Boltzmann equation in r2SCAN+U, with Hf's mass set to 91.2 run on Mn2HfO6 in P-31m, No. 162, temperature: 300, mass of: Hf, mass: 91.2 finished: mean relative phonon linewidth at 300 K (BTE, r2SCAN+U, one element's mass changed) = 0.80 %, off-diagonal fraction of the phonon thermal conductivity at 300 K in an r2SCAN+U BTE calculation with the mass of one atomic species changed = 1.00 %, proportion of heat-carrying phonon scattering caused by 4-phonon interactions at 300 K (Peierls-Boltzmann equation, r2SCAN with a Hubbard U correction, one element assigned a different mass) = 3.0 %, phonon mean free path at 50% cumulative lattice thermal conductivity at 300 K (BTE, r2SCAN+U, one element's mass changed) = 72.6 nm
Boltzmann equation in r2SCAN+U, with Mn's mass set to 65.4 run on Zn3MnO4 in I-42m, No. 121, temperature: 300, mass of: Mn, mass: 65.4 finished: mean relative phonon linewidth at 300 K (BTE, r2SCAN+U, one element's mass changed) = 0.77 %, off-diagonal fraction of the phonon thermal conductivity at 300 K in an r2SCAN+U BTE calculation with the mass of one atomic species changed = 1.39 %, proportion of heat-carrying phonon scattering caused by 4-phonon interactions at 300 K (Peierls-Boltzmann equation, r2SCAN with a Hubbard U correction, one element assigned a different mass) = 16.4 %, phonon mean free path at 50% cumulative lattice thermal conductivity at 300 K (BTE, r2SCAN+U, one element's mass changed) = 102.1 nm
Boltzmann equation in r2SCAN+U, with Pt's mass set to 106.4 run on CuPtO2 in Pmna, No. 53, temperature: 300, mass of: Pt, mass: 106.4 finished: mean relative phonon linewidth at 300 K (BTE, r2SCAN+U, one element's mass changed) = 0.58 %, off-diagonal fraction of the phonon thermal conductivity at 300 K in an r2SCAN+U BTE calculation with the mass of one atomic species changed = 0.27 %, proportion of heat-carrying phonon scattering caused by 4-phonon interactions at 300 K (Peierls-Boltzmann equation, r2SCAN with a Hubbard U correction, one element assigned a different mass) = 14.6 %, phonon mean free path at 50% cumulative lattice thermal conductivity at 300 K (BTE, r2SCAN+U, one element's mass changed) = 158.3 nm
Boltzmann equation in r2SCAN+U, with Sm's mass set to 247 run on SmMoO3 in Pnma, No. 62, temperature: 300, mass of: Sm, mass: 247.0 finished: mean relative phonon linewidth at 300 K (BTE, r2SCAN+U, one element's mass changed) = 2.80 %, off-diagonal fraction of the phonon thermal conductivity at 300 K in an r2SCAN+U BTE calculation with the mass of one atomic species changed = 10.00 %, proportion of heat-carrying phonon scattering caused by 4-phonon interactions at 300 K (Peierls-Boltzmann equation, r2SCAN with a Hubbard U correction, one element assigned a different mass) = 17.0 %, phonon mean free path at 50% cumulative lattice thermal conductivity at 300 K (BTE, r2SCAN+U, one element's mass changed) = 28.2 nm
Boltzmann equation in r2SCAN+U, with Cr's mass set to 27 run on Ni2Cr2Ge2O9 in P-3c1, temperature: 300, mass of: Cr, mass: 27.0 finished: mean relative phonon linewidth at 300 K (BTE, r2SCAN+U, one element's mass changed) = 0.93 %, off-diagonal fraction of the phonon thermal conductivity at 300 K in an r2SCAN+U BTE calculation with the mass of one atomic species changed = 2.91 %, proportion of heat-carrying phonon scattering caused by 4-phonon interactions at 300 K (Peierls-Boltzmann equation, r2SCAN with a Hubbard U correction, one element assigned a different mass) = 2.3 %, phonon mean free path at 50% cumulative lattice thermal conductivity at 300 K (BTE, r2SCAN+U, one element's mass changed) = 112.9 nm
Boltzmann equation in r2SCAN+U, with Ni's mass set to 235 run on Cs3NiO2(O2) in P-1, No. 2, temperature: 300, mass of: Ni, mass: 235.0 finished: mean relative phonon linewidth at 300 K (BTE, r2SCAN+U, one element's mass changed) = 6.11 %, off-diagonal fraction of the phonon thermal conductivity at 300 K in an r2SCAN+U BTE calculation with the mass of one atomic species changed = 18.31 %, proportion of heat-carrying phonon scattering caused by 4-phonon interactions at 300 K (Peierls-Boltzmann equation, r2SCAN with a Hubbard U correction, one element assigned a different mass) = 13.5 %, phonon mean free path at 50% cumulative lattice thermal conductivity at 300 K (BTE, r2SCAN+U, one element's mass changed) = 6.6 nm
Boltzmann equation in r2SCAN+U, with Ni's mass set to 42.8 run on nickel(II) orthosilicate in Fd-3m, No. 227, temperature: 300, mass of: Ni, mass: 42.8 finished: mean relative phonon linewidth at 300 K (BTE, r2SCAN+U, one element's mass changed) = 0.90 %, off-diagonal fraction of the phonon thermal conductivity at 300 K in an r2SCAN+U BTE calculation with the mass of one atomic species changed = 2.00 %, proportion of heat-carrying phonon scattering caused by 4-phonon interactions at 300 K (Peierls-Boltzmann equation, r2SCAN with a Hubbard U correction, one element assigned a different mass) = 3.0 %, phonon mean free path at 50% cumulative lattice thermal conductivity at 300 K (BTE, r2SCAN+U, one element's mass changed) = 72.4 nm
Boltzmann equation in r2SCAN+U+rVV10, with V's mass set to 20 run on MnV3Cl8 in P-3m1, No. 164, temperature: 300, mass of: V, mass: 20.0 finished: mean relative phonon linewidth at 300 K (BTE, r2SCAN+U, one element's mass changed) = 1.50 %, off-diagonal fraction of the phonon thermal conductivity at 300 K in an r2SCAN+U BTE calculation with the mass of one atomic species changed = 1.00 %, proportion of heat-carrying phonon scattering caused by 4-phonon interactions at 300 K (Peierls-Boltzmann equation, r2SCAN with a Hubbard U correction, one element assigned a different mass) = 9.0 %, phonon mean free path at 50% cumulative lattice thermal conductivity at 300 K (BTE, r2SCAN+U, one element's mass changed) = 30.0 nm
Boltzmann equation in r2SCAN+U, with Mg's mass set to 58.7 run on MgNiO2 in I41/amd, temperature: 300, mass of: Mg, mass: 58.7 finished: mean relative phonon linewidth at 300 K (BTE, r2SCAN+U, one element's mass changed) = 1.50 %, off-diagonal fraction of the phonon thermal conductivity at 300 K in an r2SCAN+U BTE calculation with the mass of one atomic species changed = 2.00 %, proportion of heat-carrying phonon scattering caused by 4-phonon interactions at 300 K (Peierls-Boltzmann equation, r2SCAN with a Hubbard U correction, one element assigned a different mass) = 7.0 %, phonon mean free path at 50% cumulative lattice thermal conductivity at 300 K (BTE, r2SCAN+U, one element's mass changed) = 379.9 nm
Boltzmann equation in r2SCAN+U, with O's mass set to 32 run on vanadium(II) oxide in Pmmn, No. 59, temperature: 300, mass of: O, mass: 32.0 finished: mean relative phonon linewidth at 300 K (BTE, r2SCAN+U, one element's mass changed) = 0.38 %, off-diagonal fraction of the phonon thermal conductivity at 300 K in an r2SCAN+U BTE calculation with the mass of one atomic species changed = 0.27 %, proportion of heat-carrying phonon scattering caused by 4-phonon interactions at 300 K (Peierls-Boltzmann equation, r2SCAN with a Hubbard U correction, one element assigned a different mass) = 11.9 %, phonon mean free path at 50% cumulative lattice thermal conductivity at 300 K (BTE, r2SCAN+U, one element's mass changed) = 42.4 nm
Boltzmann equation in r2SCAN+U, with Ta's mass set to 51 run on Ta2VO6 in P42/mnm, temperature: 300, grain: 50, mass of: Ta, mass: 51.0 finished: mean relative phonon linewidth at 300 K (BTE, r2SCAN+U, one element's mass changed) = 2.56 %, off-diagonal fraction of the phonon thermal conductivity at 300 K in an r2SCAN+U BTE calculation with the mass of one atomic species changed = 6.86 %, proportion of heat-carrying phonon scattering caused by 4-phonon interactions at 300 K (Peierls-Boltzmann equation, r2SCAN with a Hubbard U correction, one element assigned a different mass) = 9.6 %, phonon mean free path at 50% cumulative lattice thermal conductivity at 300 K (BTE, r2SCAN+U, one element's mass changed) = 34.1 nm
Boltzmann equation in r2SCAN+U, with O's mass set to 40 run on CuPdO2 in Pmna, No. 53, temperature: 300, mass of: O, mass: 40.0 finished: mean relative phonon linewidth at 300 K (BTE, r2SCAN+U, one element's mass changed) = 0.50 %, off-diagonal fraction of the phonon thermal conductivity at 300 K in an r2SCAN+U BTE calculation with the mass of one atomic species changed = 0.00 %, proportion of heat-carrying phonon scattering caused by 4-phonon interactions at 300 K (Peierls-Boltzmann equation, r2SCAN with a Hubbard U correction, one element assigned a different mass) = 9.0 %, phonon mean free path at 50% cumulative lattice thermal conductivity at 300 K (BTE, r2SCAN+U, one element's mass changed) = 100.3 nm
Boltzmann equation in r2SCAN+U, with Ta's mass set to 58.7 run on Li6Mg7Ni12Ta2O27 in P-3m1, temperature: 300, mass of: Ta, mass: 58.7 finished: mean relative phonon linewidth at 300 K (BTE, r2SCAN+U, one element's mass changed) = 1.44 %, proportion of heat-carrying phonon scattering caused by 4-phonon interactions at 300 K (Peierls-Boltzmann equation, r2SCAN with a Hubbard U correction, one element assigned a different mass) = 3.3 %, phonon mean free path at 50% cumulative lattice thermal conductivity at 300 K (BTE, r2SCAN+U, one element's mass changed) = 63.5 nm
Boltzmann equation in r2SCAN+U, with Al's mass set to 96 run on AlMo(BO3)2 in R-3, temperature: 300, mass of: Al, mass: 96.0 finished: mean relative phonon linewidth at 300 K (BTE, r2SCAN+U, one element's mass changed) = 0.73 %, off-diagonal fraction of the phonon thermal conductivity at 300 K in an r2SCAN+U BTE calculation with the mass of one atomic species changed = 0.97 %, proportion of heat-carrying phonon scattering caused by 4-phonon interactions at 300 K (Peierls-Boltzmann equation, r2SCAN with a Hubbard U correction, one element assigned a different mass) = 2.1 %, phonon mean free path at 50% cumulative lattice thermal conductivity at 300 K (BTE, r2SCAN+U, one element's mass changed) = 94.8 nm
Boltzmann equation in r2SCAN+U, with Hg's mass set to 112.4 run on mercury ferrite in Fd-3m, No. 227, temperature: 300, grain: 50, mass of: Hg, mass: 112.4 finished: mean relative phonon linewidth at 300 K (BTE, r2SCAN+U, one element's mass changed) = 3.41 %, off-diagonal fraction of the phonon thermal conductivity at 300 K in an r2SCAN+U BTE calculation with the mass of one atomic species changed = 13.05 %, proportion of heat-carrying phonon scattering caused by 4-phonon interactions at 300 K (Peierls-Boltzmann equation, r2SCAN with a Hubbard U correction, one element assigned a different mass) = 12.6 %, phonon mean free path at 50% cumulative lattice thermal conductivity at 300 K (BTE, r2SCAN+U, one element's mass changed) = 12.9 nm
Boltzmann equation in r2SCAN+U, with Cs's mass set to 23 run on langbeinite-type Cs2Ni2Mo3O12, temperature: 300, mass of: Cs, mass: 23.0 finished: mean relative phonon linewidth at 300 K (BTE, r2SCAN+U, one element's mass changed) = 4.79 %, off-diagonal fraction of the phonon thermal conductivity at 300 K in an r2SCAN+U BTE calculation with the mass of one atomic species changed = 55.60 %, proportion of heat-carrying phonon scattering caused by 4-phonon interactions at 300 K (Peierls-Boltzmann equation, r2SCAN with a Hubbard U correction, one element assigned a different mass) = 23.3 %, phonon mean free path at 50% cumulative lattice thermal conductivity at 300 K (BTE, r2SCAN+U, one element's mass changed) = 22.9 nm
Boltzmann equation in r2SCAN+U, with Cs's mass set to 23 run on CsNiO2 in C2/m, No. 12, temperature: 300, mass of: Cs, mass: 23.0 finished: mean relative phonon linewidth at 300 K (BTE, r2SCAN+U, one element's mass changed) = 4.01 %, off-diagonal fraction of the phonon thermal conductivity at 300 K in an r2SCAN+U BTE calculation with the mass of one atomic species changed = 5.82 %, proportion of heat-carrying phonon scattering caused by 4-phonon interactions at 300 K (Peierls-Boltzmann equation, r2SCAN with a Hubbard U correction, one element assigned a different mass) = 21.0 %, phonon mean free path at 50% cumulative lattice thermal conductivity at 300 K (BTE, r2SCAN+U, one element's mass changed) = 6.3 nm
Boltzmann equation in r2SCAN+U, with Mg's mass set to 50.9 run on MgV2O3 in P-3m1, No. 164, temperature: 300, mass of: Mg, mass: 50.9 finished: mean relative phonon linewidth at 300 K (BTE, r2SCAN+U, one element's mass changed) = 0.82 %, off-diagonal fraction of the phonon thermal conductivity at 300 K in an r2SCAN+U BTE calculation with the mass of one atomic species changed = 0.80 %, proportion of heat-carrying phonon scattering caused by 4-phonon interactions at 300 K (Peierls-Boltzmann equation, r2SCAN with a Hubbard U correction, one element assigned a different mass) = 7.8 %, phonon mean free path at 50% cumulative lattice thermal conductivity at 300 K (BTE, r2SCAN+U, one element's mass changed) = 47.2 nm
Boltzmann equation in r2SCAN+U, with Cr's mass set to 114.8 run on RbCrV3O8 in Cm, No. 8, temperature: 300, mass of: Cr, mass: 114.8 finished: mean relative phonon linewidth at 300 K (BTE, r2SCAN+U, one element's mass changed) = 2.47 %, off-diagonal fraction of the phonon thermal conductivity at 300 K in an r2SCAN+U BTE calculation with the mass of one atomic species changed = 5.68 %, proportion of heat-carrying phonon scattering caused by 4-phonon interactions at 300 K (Peierls-Boltzmann equation, r2SCAN with a Hubbard U correction, one element assigned a different mass) = 7.5 %, phonon mean free path at 50% cumulative lattice thermal conductivity at 300 K (BTE, r2SCAN+U, one element's mass changed) = 32.7 nm